Compound & Space group & System & Method & Formation energy [eV] \\
\hline
Mg3Pd2AuGa3 & P-62m & neutral Mg-on-Pd antisite, 27-atom cell, from the pure elements & DFT-PBEsol & 1.6 \\